DFT results

When a surface Hf atom (bonded to 6 O, and to Cl of the adsorbate; 1.1 Å below the adsorbate-free surface's top heavy atom; one of 2 alike) beside reacted AlCl3 (split into AlCl2 (on Hf and O) and Cl (on Hf)) on hydroxylated (001) face of monoclinic-phase HfO2 bearing 7.6 bridging OH groups per square nanometer (surface concentration Γ = 0.95 nm⁻²) is calculated with r²SCAN on r²SCAN+rVV10 geometries (remark: other products may be lower), the Bader atomic charge q(Hf) in the electronic ground state is 2.57 e, the net Bader charge of the core-ionized hafnium atom, core-hole charge included is 2.71 e and the range of initial-state Hf 4f7/2 core-level shifts among like atoms (max − min) is 0.25 eV.
When a Hf atom (bonded to 4 Cl, and to Si of the surface) of intact adsorbed HfCl4 on clean silicon (111) surface with its 2×2 adatom–rest-atom reconstruction (surface concentration Γ = 0.65 nm⁻²) is calculated with r²SCAN on r²SCAN+rVV10 geometries (remark: the real surface's full reconstruction is left out; partly dissociated, with a bond stretched by over 18%; at best metastable, as a reacted form is lower; less sure, as electrons probably drifted into a level that the hole pulls down), the net Bader charge of the core-ionized hafnium atom, core-hole charge included is 1.90 e and the core-hole-induced increase in the adsorbate's Bader electron count (overestimates CT) is 0.72.